MoOCl3 + Si2H6 → MoO(SiH3)Cl2 + SiH3Cl (silylation, gas phase) was studied in ωB97X-D3(BJ), where its d(Mo–Si) of the new bond in the first product equals 2.50 Å, its MBO of the newly formed Mo–Si bond in product 1 equals 0.99, its Hirshfeld charge of Mo in the first product equals 0.64 e, its newly formed Si–Cl bond distance in product 2 equals 2.05 Å, its second-product Mayer bond order for the newly created Si–Cl bond equals 1.13 and its Hirshfeld charge on Si in the second product equals 0.34 e.
Within ωB97X-D3(BJ), the gas-phase silylation Mo((CH3)3CN)2(N(CH3)2)2 + SiH4 → Mo((CH3)3CN)2(N(CH3)2)(SiH3) + HN(CH3)2 is found to have a d(Mo–Si) of the new bond in the first product of 2.52 Å, a MBO of the newly formed Mo–Si bond in product 1 of 0.92, a Hirshfeld charge of Mo in the first product of 0.61 e, a newly formed H–N bond distance in product 2 of 1.01 Å and a second-product Mayer bond order for the newly created H–N bond of 0.98.